First-principles data

Q: What does DFT-HSE06 give for Ag2PbO2 in C2/c?
A: The calculated band gap is 2.25 eV.

Q: What does r²SCAN+rVV10 give for Zr<sub>5</sub>Te<sub>8</sub> in R-3m?
A: The calculated band gap is 0.00 eV.

Q: What does DFT-r2SCAN give for Ba<sub>5</sub>Pd<sub>6</sub> in Cmmm?
A: The calculated band gap is 0.00 eV.

Task: estimate the DFT-HSE06 result for Ca<sub>3</sub>SiBr<sub>2</sub> in Immm.
Answer: calculated band gap 0.60 eV